Computed values

| formula | symmetry | system | functional | result |
|---|---|---|---|---|
| PbGeCO | P3m1 | - | HSEsol | calculated energy band gap 0.0 eV |
| NaBH8O7 | P-1 | -2% biaxial strain in the (001) plane | PBE+D3(BJ) | energy relative to the unstrained structure 1.575 meV per atom; avg. in-plane stress (+ = tension) -1.135 GPa |